First-principles data

wurtzite AlN (space group P63mc), C on N's site, net spin 2 μB at charge +1 and 1 μB at charge 0 | r²SCAN (remark: this method missed its lab check) | transition level above valence band (+1/0): 0.24 eV | transition level below conduction band (+1/0): 4.66 eV
amorphous In-Zn-O with In:Zn = 1:1, O atom (bonded to 1 In and 3 Zn at 1.95 to 2.13 Å), quenched structure 4, no defects | r²SCAN (remark: such values missed their lab check; a learned potential made the glass; the sign means little, as η is near 1) | quadrupole coupling C_Q of ¹⁷O: -2.75 MHz | field-gradient asymmetry η: 0.95
CN* ⟶ C* + N* on Mo₃Si(110) with Si termination | rev-vdW-DF2 (remark: the barrier may be too low, as DFT didn't follow the whole path) | C-N distance in the transition state (breaking bond): 2.17 Å | magnitude of the transition state's imaginary frequency (rigid slab): 201 cm-1 | net Bader charge on the adsorbate in the transition state: -2.76 e | zero-point correction to the forward barrier: -0.04 eV
the gas-phase dissociation CH2FCN → CH2CN + F, parent molecule: fluoroacetonitrile | PBE0-D3(BJ)//ωB97X-D3(BJ) (remark: not checked against measurements) | bond dissociation energy at 0 K: 4.03 eV
cubic purple plague (space group Fm3̄m), Hᵢ, another low-energy site, H coordinated by 1 Au and 2 Al, 1.56 Å from the closest ideal Al lattice site | PBEsol on rescaled r²SCAN geometries (remark: not checked against measurements) | relative energy (above r2SCAN's most stable site, which has H next to 1 Au and 2 Al; without zero-point energy): 0.02 eV
reactant complex for MoCl₅ + B(OH)(OSiH₃)₂ → Mo(OB(OSiH₃)₂)Cl₄ + HCl in the gas phase, doublet; second reactant: a molecular model of boron's hydroxyl; surface modeled: silica | ωB97X-D3(BJ) | H-Cl distance (bond that the reaction forms): 2.88 Å | H-Cl Mayer bond order (bond that the reaction forms): 0.00
gas-phase dissociation Rh(MeCp)2 → Rh(MeCp) + MeCp | ωB97M-V//ωB97X-D3(BJ) (remark: not checked against measurements) | bond dissociation energy at 0 K: 3.72 eV
amorphous Si₃N₄, surface groups: 4.3 NH₂/nm² + 4.3 NH/nm², reaction [CHO2]* + HfCl4 → Cl* + [CHO2]HfCl3 at a full inhibitor layer of HCOOH (bound by HCOOH + NH2* → CHO2* + NH3; 4.3 per nm²), surface cell area 1.16 nm² | r²SCAN+rVV10 (remark: one patch of a glass that a learned potential made; the slab has a lower form) | reacting Hf-O distance at the transition state: 2.17 Å | reacting Cl-Si distance at the transition state: 2.18 Å | reacting Hf-Cl distance at the transition state: 3.03 Å | reacting O-Si distance at the transition state: 1.92 Å
gas-phase ligand-exchange reaction MoCl₄ + SiH(CH₃)₃ → MoHCl₃ + SiCl(CH₃)₃ | ωB97M-V//ωB97X-D3(BJ) | Eckart tunneling factor at the highest transition state (100 °C): 1 | Eckart tunneling factor at the highest transition state (200 °C): 1 | Eckart tunneling factor at the highest transition state (300 °C): 1 | Eckart tunneling factor at the highest transition state (400 °C): 1
Ni12P5 (space group I4/m), r2SCAN structure | GGA-PBEsol | ballistic conductance per area (across the (001) plane): 0.566 ×10¹⁵ S/m² | ballistic conductance per area (across the (100) plane): 0.429 ×10¹⁵ S/m² | ballistic conductance per area (across the (110) plane): 0.406 ×10¹⁵ S/m² | ballistic conductance per area (across the (101) plane): 0.556 ×10¹⁵ S/m² | ballistic conductance per area (across the (111) plane): 0.542 ×10¹⁵ S/m²
low-density amorphous structure of InGaZnO₄ at 5.53 grams per cubic centimetre, O atom (bonded to 2 In and 1 Ga; 3.03 Å from the defect) at an O vacancy holding two H (charge +2; as one H on metal and a hydroxyl; the missing O was bonded to 2 In, 1 Ga and 1 Zn; nearest metals Ga at 1.7 Å, Zn at 2.0 Å, In at 2.6 Å, In at 2.9 Å and Ga at 3.1 Å) | HSE06 on r²SCAN geometries (remark: such values missed their lab check; a learned potential made the glass) | quadrupole coupling C_Q of ¹⁷O: 3.49 MHz
pristine Ru(0001), reaction Ru(C6H6)(chd) → C12H13Ru* + H* (by C-H scission; Ru(C6H6)(chd) = (benzene)(1,3-cyclohexadiene)ruthenium), surface cell area 1.01 nm² | rev-vdW-DF2//r²SCAN+rVV10 (remark: not checked against measurements) | reaction energy (from the separated reactants to the adsorbed products, with the surface annealed): -3.08 eV
baddeleyite-type hafnium oxide, (Hᵢ + Nᵢ) complex, charge -1, spin 1/2, about C1 symmetry, nucleus: N with 1 H at 1.01 Å and 3 Hf at 2.21 to 2.32 Å, part of the defect and with the most spin | DD-PBE0 on HSE06 geometries (remark: this charge is never the stable one; the sign means little, as η is near 1) | quadrupole coupling eQVzz/h of ¹⁴N: -2.90 MHz
gaseous TiOCl2, name: dichlorooxotitanium | binary-encounter-Bethe (BEB) theory on Hartree-Fock orbitals with an ωB97M-V threshold (remark: not checked against measurements; Hartree-Fock's electronic state may differ from DFT's) | electron-impact ionization rate coefficient (Maxwellian electrons, kT = 2 eV): 1.1e-16 m³/s | electron-impact ionization rate coefficient (Maxwellian electrons, kT = 3 eV): 1.3e-15 m³/s | electron-impact ionization rate coefficient (Maxwellian electrons, kT = 5 eV): 1.1e-14 m³/s | electron-impact ionization rate coefficient (Maxwellian electrons, kT = 10 eV): 6.4e-14 m³/s
single O₂ molecule in an interstitial position in amorphous 1:5 In-Zn oxide, referenced to O₂ gas with the Fermi level at the bottom of the conduction band, in the configuration beside a void that for defect charge 0 is triplet O₂, one oxygen atom bonded to no metal and the other to zinc at 2.27 Å | r²SCAN (remark: a learned potential made the glass; not checked against measurements, and a related check on crystals missed; without dispersion; one site in one model) | formation energy (charge 0): 1.13 eV | formation energy (charge -1): 0.54 eV | formation energy (charge -2): -0.11 eV
clean Si₀.₇₅Ge₀.₂₅(001) surface with (2×1) periodicity, reaction AsH3(g) → AsH2* + H* (dissociative adsorption) at the two atoms of one dimer (bare Si and bare Si), 2.41 nm² supercell | r²SCAN+rVV10 (remark: one random arrangement of the alloy) | length of the new As-Si bond in the product: 2.38 Å | length of the new H-Si bond in the product: 1.49 Å
wurtzite zinc oxide (space group P6₃mc), H_O, direction-averaged, q = +1, n_def = 1e20 cm⁻³, carrier-phonon scattering not included | r²SCAN + T-matrix and Boltzmann transport (remark: this method missed its lab check on dopants that give free carriers; the defect's scattering is probably a little low; rough, as an atom is too loosely held to be harmonic) | lattice thermal conductivity at 200 K: 35.9 W/(m K) | lattice thermal conductivity at 400 K: 20.8 W/(m K) | lattice thermal conductivity at 600 K: 14.3 W/(m K)
amorphous 5:1:3 indium-gallium-zinc oxide, Zn atom (bonded to 4 O at 1.91 to 2.07 Å), quenched structure 1, no defects | LAK on r²SCAN geometries (remark: such values missed their lab check; a learned potential made the glass) | quadrupole coupling C_Q of ⁶⁷Zn: -23.3 MHz
ZrO₂ (polar orthorhombic, Pca2_1) co-doped with Al on 6.25% and Ce on 3.12% of cation sites, with charge-compensating vacancies on 1.56% of the O sublattice, unstressed, one Zr₂₉Al₂CeO₆₃ special quasi-random structure, single-domain, long axis labelled 1, positive 3 along the polarization relative to the fluorite parent phase | r²SCAN+rVV10 | clamped-ion piezoelectric constant e33: 0.59 C/m² | internal-strain part of the piezoelectric constant e33: -2.39 C/m² | clamped-ion elastic constant C33: 423 GPa
gas-phase reaction ZnH(OH) → Zn + H2O | PBE0-D3(BJ) (remark: not checked against measurements) | reaction enthalpy at 298 K: 25.6 kJ/mol | reaction entropy at 298 K and 1 bar: 99 J/(mol K)
aqueous Ge–H oxidation of Ge, modeled by the cluster GeH₂(GeH₃)-H, with HO₂⁻ as the oxidizing agent, microsolvated by 3 additional waters, 1 mol/L etchant, concerted oxidation | ωB97M-V/C-PCM//B3LYP-D4 (remark: this method missed its lab check) | Gibbs energy of the reactant complex relative to the separated reactants (25 °C): 29.4 kJ/mol | Gibbs energy of the product complex relative to the separated reactants (25 °C): -333.8 kJ/mol
the gas-phase reaction Sn(OEt)2 → Sn(OEt) + OEt | a collision-limit estimate on ωB97M-V//PBE0-D3(BJ) (remark: not checked against measurements) | log10 of an upper bound on the high-pressure rate constant in s⁻¹ (200 °C): -17.4 | log10 of an upper bound on the high-pressure rate constant in s⁻¹ (300 °C): -10.9 | log10 of an upper bound on the high-pressure rate constant in s⁻¹ (400 °C): -6.3
dissociation step *Ir(CH₂CHCH₂)₂ → *Ir(CH₂CHCH₂) + *CH₂CHCH₂ on the (110) facet of IrAl terminated by both Al and Ir | rev-vdW-DF2 (remark: this method puts whole depositions too far uphill; a bond is so stretched that an adsorbate may be little more than its pieces) | reaction energy (each species adsorbed separately): -0.33 eV
missing oxygen atom in amorphous In-Ga-Zn oxide with In, Ga and Zn in the atomic ratio 5:1:6, E_F at CBM, ½O₂ as reference state, 162-atom structure no. 5 | HSE06 (relaxed in HSE06) (remark: a learned potential made the glass; not checked against measurements) | formation energy at the most stable site (charge +2): 2.05 eV | formation energy at the most stable site (charge 0): 2.70 eV